Computed values

1. the reaction H2* → 2 H* on Rh(111) precovered with 9.9 CO per nm², 1.01 nm² cell: optB88-vdW//rev-vdW-DF2 (remark: the same calculation in rev-vdW-DF2 missed its lab check on clean surfaces' barriers) ETS − EIS, with the adsorbed reactant as initial state 0.11 eV, Ea of the reverse step, with the products adsorbed apart as the reference 0.60 eV, Ea,app (from the gas-phase reactant) 0.03 eV, change in apparent activation energy relative to the clean surface, both measured from the gas phase 0.38 eV
2. second intermediate in the aqueous cleavage of the Si-N bond of Si(OSiH3)3-NHSiH3 (a cluster model of silicon oxynitride) by F⁻, 3 further explicit waters, etchant at 1 mol/L, associative path; at this point: adduct: ωB97M-V/SMD//B3LYP-D4 Si(central)–N(leaving) Wiberg index 0.38, intrinsic atomic orbital partial charge on the central silicon atom 1.84 e, IAO charge q(N) of the leaving atom -0.94 e
3. Zr-substituted polar orthorhombic HfO2 (50% of cation sites) with plane-by-plane dopant filling of adjacent cation planes normal to the Pca2_1 c axis, shift-across path via Pbcm (O crosses the cation planes), homogeneous reversal, Hf16Zr16O64 cell, zero stress: r²SCAN+rVV10 mean anion displacement relative to the cations 0.692 Å, mean effective charge of an anion over its switching displacement -2.03 e
4. H3PO4-promoted aqueous-phase hydrolysis of the Si-O linkage in the Si(OH)F2-OSiH3 cluster representing SiO2, explicit solvation by 3 further H2O, 1 mol dm⁻³ etchant, by an associative mechanism: ωB97M-V/C-PCM//B3LYP-D4 (remark: this method missed its lab check) Gibbs free energy of association of the separated reactants into the reactant complex at 25 °C 12.9 kJ mol⁻¹, G(TS1) − G(separated reactants) for Si–O formation at 25 °C 41.2 kJ mol⁻¹, G_rel of the 1st intermediate (adduct, T = 25 °C, referenced to separated reactants) 46.2 kJ mol⁻¹, G_rel of the 2nd TS (H transfer, 25 °C, reference: reactants at infinite separation) 46.2 kJ mol⁻¹, relative Gibbs energy of the adduct INT2 (25 °C, separated reactants as zero) 46.7 kJ mol⁻¹, relative Gibbs energy of intermediate 3 (adduct, 25 °C, separated reactants = 0) 40.1 kJ mol⁻¹
5. an isolated pair of neutral Be and Ti atoms, lowest electronic state found, head-on collision, by centre-of-mass energy: scalar-relativistic r²SCAN (remark: not checked against measurements; r2SCAN's free Ti atom has a configuration that isn't the lowest in CCSD(T)) closest-approach distance at 1 eV 1.697 Å, closest-approach distance at 3 eV 1.503 Å, closest-approach distance at 10 eV 1.150 Å, closest-approach distance at 30 eV 0.914 Å, closest-approach distance at 100 eV 0.678 Å
6. the reaction Al(C2H5)2* + RuCl2(CO)3* → Al(C2H5)2Cl* + RuCl(CO)3* on Al-terminated RuAl(100): optB88-vdW//rev-vdW-DF2 (remark: the same calculation in rev-vdW-DF2 missed its lab check; close to its periodic image, so may depend on the cell's size; no saddle, as the path falls straight to the products) activation energy along the proposed path, from separately adsorbed reactants 0.34 eV
7. clean C54-TiSi2(001), C atom (bonded to 3 H and C) of intact adsorbed acetic acid, surface coverage 0.64 nm⁻²: PBEsol ΔSCF on r²SCAN+rVV10 geometries (remark: not checked against measurements; the thin slab distorts; the surface is metastable, as it has a lower form) C 1s binding energy shift with respect to C bound to 3 H and another C in gaseous AcOH (adsorbate-free surface's work function added) -2.26 eV
8. gaseous Ta(NtBu), name: (tert-butylimido)tantalum: PBE0-D3(BJ)//ωB97X-D3(BJ) (remark: not checked against measurements) vertical ionization energy 6.73 eV, vertical electron affinity EA_v 0.45 eV, adiabatic electron affinity 0.55 eV, anion VDE 0.65 eV
9. adsorbed C6H6 on the (321) surface of molybdenum, cell cross-section 1.11 nm^2: RPBE//rev-vdW-DF2 (remark: not checked against measurements) ΔE_ads per adsorbate (mean, 0.9 nm^-2, negative = exothermic) -0.96 eV, ΔE_ads per adsorbate (mean, 1.8 nm^-2, negative = exothermic) -0.92 eV, ΔE_ads per adsorbate (mean, 2.7 nm^-2, negative = exothermic) -0.31 eV, ΔE_ads per adsorbate (mean, 3.6 nm^-2, negative = exothermic) 0.37 eV
10. the reaction CH3NH2* → CH2NH2* + H* on Si-terminated HfSi(210) (axes b < c < a): harmonic transition-state theory on optB88-vdW//rev-vdW-DF2 (remark: the same calculation in rev-vdW-DF2 missed its lab check on barriers) log₁₀ of the forward rate constant kf (s⁻¹) at 200 °C -0.5, log₁₀ of the forward rate constant kf (s⁻¹) at 300 °C 1.7, log₁₀ of the forward rate constant kf (s⁻¹) at 400 °C 3.3, log10 of the backward rate constant in site⁻¹ s⁻¹ at 300 °C and unit coverages 8.0, log10 γ at 300 °C, γ = reaction probability per gas-surface collision -2.0
11. wurtzite AlN with 4.17% Ca and 4.17% Sn on the cation sublattice, zero pressure, one Al44Ca2Sn2N48 SQS: DFT-r2SCAN static dielectric constant perpendicular to c at fixed strain 8.15, static dielectric constant along c at fixed strain 9.74
12. diamond-cubic Ge [Fd-3m, No. 227], fluorine at a substitutional site: DD-RSH-CAM (remark: an unsure finite-size correction; not converged with the cell's size; spin-orbit coupling matters here, and is left out; a less sure level; this method missed its lab check) (-/0) CTL above the VBM 0.31 eV, (-/0) CTL below the CBM 0.40 eV
13. CH2C(C)OH* → CHC(C)OH* + H* on Cu(111): optB88-vdW//rev-vdW-DF2 (remark: not checked against measurements) reaction energy at infinite separation of the adsorbed species 0.83 eV
14. pseudomorphic lead on niobium (100): rev-vdW-DF2 (remark: the same calculation in r2SCAN+rVV10 missed its lab check on wetting; the program warned about an electronic state) binding energy per atom of the first monolayer relative to free atoms (positive = bound) 4.13 eV
15. gaseous WBr2: PBE0-D3(BJ) (remark: a ground state's spin is unsure) E(triplet) − E(quintet) 57.5 kJ mol⁻¹, energy of the broken-symmetry singlet relative to the quintet 81.1 kJ/mol
16. Ti(CH2)Cl3(ads) → TiCl3(ads) + CH2(ads) on Al3Ti(110) with Al termination: harmonic transition-state theory on optB88-vdW//rev-vdW-DF2 (remark: the same calculation in rev-vdW-DF2 missed its lab check on barriers) log₁₀ of the forward rate constant kf (s⁻¹) at 200 °C 6.4, log₁₀ of the forward rate constant kf (s⁻¹) at 300 °C 7.7, log₁₀ of the forward rate constant kf (s⁻¹) at 400 °C 8.5, log10 of the backward rate constant in site⁻¹ s⁻¹ at 300 °C and unit coverages 7.4